First-principles data

Calculations on the NiSi$_2$/Ga$_2$AsP (001) contact with r²SCAN yield an energy per unit interface area of 0.39 J/m2.
With r²SCAN, we obtain for the Rh/InGaAs$_2$ (110) contact an energy per unit interface area of -0.14 J/m2.
Calculations on the PdSn/N-terminated diamond (110) contact with r²SCAN yield an energy per unit interface area of 6.83 J/m2.
With r²SCAN, we obtain for the Rh$_2$Si/AlN (0001) contact an energy per unit interface area of 2.12 J/m2.